DFT results

When a neutral Be-on-Ni antisite (12-fold site) in BeNi3Al2 (space group Cmmm) (24-atom cell, from the pure elements) is calculated with LAK (remark: doubtful: it includes the strain energy of another functional's geometry), the formation energy is 0.97 eV.
When a neutral Ta-site vacancy (v_Ta) (site 1 of 2) in monoclinic Ta₂NbVN₄ (space group #8) (24-atom cell, from the pure elements) is calculated with LDA (remark: doubtful: it includes the strain energy of another functional's geometry), the formation energy is 4.52 eV.
When a neutral Mg-on-Zn antisite defect (Mg_Zn) (site 3 of 3) in monoclinic ordered Mg₀.₄Zn₀.₆S (space group #8) (30-atom cell, from the pure elements) is calculated with r²SCAN, the formation energy is -1.33 eV.
We ran LDA on a neutral N vacancy (next to 4 Al and 2 Ga) in GaAlN2 (space group P4/mmm) (under +0.8% of biaxial strain in the (001) plane, 32-atom cell, from the pure elements) (remark: doubtful: it includes the strain energy of another functional's geometry) and found that its formation energy is 4.45 eV.
We ran r2SCAN+D3(BJ)-ATM on a neutral Cd-site vacancy (V_Cd) (site 1 of 2) in trigonal ordered Cd₀.₅Zn₀.₅S₀.₇₅Se₀.₂₅ (space group #156) (32-atom cell, from the pure elements) (remark: doubtful: it includes the strain energy of another functional's geometry) and found that its formation energy is 4.28 eV.
We ran MACE-MPA-0+D3(BJ) (machine-learned potential) on a neutral In-site vacancy (V_In) in tetragonal YSc₂InN₄ (space group #99) (32-atom cell, from the pure elements) and found that its formation energy is 3.03 eV.
We ran PBEsol on neutral H at an interstitial site (Hᵢ) in orthorhombic ordered Ba₀.₅Sr₀.₅NbO₃ (space group #65) (30-atom cell, from the pure elements) and found that its formation energy is 1.39 eV.
When a neutral Re-on-Mo antisite defect (Re_Mo) in orthorhombic MoReS₄ (space group #51) (24-atom cell, from the pure elements) is calculated with PBE+D3(BJ), the formation energy is 1.57 eV.
We ran AM05 on a neutral Si-on-Sn antisite (site 3 of 5) in SiSn (space group Cm) (30-atom cell, Si-rich) (remark: doubtful: it includes the strain energy of another functional's geometry) and found that its formation energy is -0.02 eV.
When a neutral Se interstitial (Seᵢ) in monoclinic BiSb₃Se₃Te₃ (space group #8) (30-atom cell, from the pure elements) is calculated with PBEsol+D3(BJ) (remark: doubtful: it includes the strain energy of another functional's geometry), the formation energy is 1.41 eV.
We ran PBE on a neutral Mo-site vacancy (V_Mo) (site 1 of 3) in monoclinic ordered W₀.₅Mo₀.₅Si₂ (space group #3) (36-atom cell, from the pure elements) (remark: doubtful: it includes the strain energy of another functional's geometry) and found that its formation energy is 2.73 eV.
When a neutral Co vacancy (site 2 of 2) in Co3NiSi8 (space group C2/m) (36-atom cell, from the pure elements) is calculated with PET-OMat-S (machine-learned potential), the formation energy is 2.29 eV.
We ran PBE+D3(BJ) on a neutral S-on-Mo antisite in WMoS3Te (space group P3m1) (24-atom cell, from the pure elements) and found that its formation energy is 5.84 eV.
When neutral N at an interstitial site (Nᵢ) in rhombohedral LiHg (space group #166) (32-atom cell, Li-rich) is calculated with PBEsol, the formation energy is 0.62 eV.
When a neutral S-on-Sn antisite defect (S_Sn) (next to 6 Se) in trigonal ordered SnS₀.₅Se₁.₅ (space group #156) (24-atom cell, from the pure elements) is calculated with PBE+D3(BJ), the formation energy is 2.10 eV.
When a neutral Li interstitial (Liᵢ) in rhombohedral ordered LiTa₀.₅Nb₀.₅O₃ (space group #146) (40-atom cell, from the pure elements) is calculated with rVV10 (remark: doubtful: it includes the strain energy of another functional's geometry), the formation energy is -0.65 eV.
When a neutral Te-site vacancy (V_Te) (site 3 of 3) in trigonal ordered HfSe₀.₅Te₁.₅ (space group #156) (24-atom cell, from the pure elements) is calculated with PBE+D3(BJ), the formation energy is 1.32 eV.
When a neutral B interstitial (Bᵢ) in trigonal Al₅BN₄P₂ (space group #156) (36-atom cell, from the pure elements) is calculated with PET-OMat-S (machine-learned potential), the formation energy is 1.22 eV.
When a neutral Ti-site vacancy (V_Ti) in orthorhombic TiSi₂O₆ (space group #21) (36-atom cell, from the pure elements) is calculated with PBEsol, the formation energy is 17.14 eV.
We ran PET-OMAD-S (machine-learned potential) on a neutral Ti-site vacancy (V_Ti) (next to 2 C and 4 N) in monoclinic Ti₅CN₄ (space group #12) (30-atom cell, from the pure elements) and found that its formation energy is 4.87 eV.
We ran vdW-DF-cx on a neutral Br interstitial in RuIrBr6 (space group P-31m) (24-atom cell, from the pure elements) (remark: doubtful: it includes the strain energy of another functional's geometry) and found that its formation energy is 1.03 eV.
We ran AM05 on a neutral O-site vacancy (V_O) (4-fold site) in triclinic ordered Na₀.₅Li₀.₅CuO₂ (space group #2) (24-atom cell, from the pure elements) (remark: doubtful: it includes the strain energy of another functional's geometry) and found that its formation energy is 1.81 eV.
When a neutral Cu interstitial in B2Te5 (space group I4/m) (28-atom cell, Te-rich) is calculated with LDA (remark: doubtful: it includes the strain energy of another functional's geometry), the formation energy is 0.85 eV.
When a neutral Al interstitial in InAlAsSb (space group Pmm2) (32-atom cell, from the pure elements) is calculated with PBE (remark: doubtful), the formation energy is 2.08 eV.
We ran PBE+D3(BJ) on a neutral Se vacancy (site 6 of 7) in Ga8Se7S (space group P1) (32-atom cell, from the pure elements) and found that its formation energy is 2.85 eV.
When neutral H at an interstitial site (Hᵢ) in orthorhombic Ti₃VO₈ (space group #65) (24-atom cell, from the pure elements) is calculated with r²SCAN (remark: doubtful: it includes the strain energy of another functional's geometry), the formation energy is -0.36 eV.
We ran r²SCAN on a neutral Cd-site vacancy (V_Cd) (next to 3 S and 1 Se) in trigonal ordered CdS₀.₅Se₀.₅ (space group #156) (32-atom cell, from the pure elements) and found that its formation energy is 4.32 eV.
When a neutral Ge-on-Sn antisite defect (Ge_Sn) in trigonal GeSiCSn (space group #156) (36-atom cell, from the pure elements) is calculated with r2SCAN+rVV10 (remark: doubtful: it includes the strain energy of another functional's geometry), the formation energy is 0.38 eV.
When a neutral Au interstitial (Auᵢ) in rhombohedral Th₃Au₄ (space group #148) (28-atom cell, Au-rich) is calculated with PET-OMat-S (machine-learned potential), the formation energy is 0.89 eV.
When a neutral Ti-site vacancy (V_Ti) in trigonal ordered Ti₀.₅Zr₀.₅S₂ (space group #156) (24-atom cell, from the pure elements) is calculated with PBE+D3(BJ), the formation energy is 7.45 eV.
We ran PET-OMat-S (machine-learned potential) on a neutral Na interstitial (Naᵢ) in trigonal NaBaBi (space group #157) (27-atom cell, from the pure elements) and found that its formation energy is 1.01 eV.
We ran rev-vdW-DF2 on neutral Li at an interstitial site (Liᵢ) in rhombohedral B₅P₃As₂ (space group #160) (40-atom cell, from the pure elements) and found that its formation energy is 1.76 eV.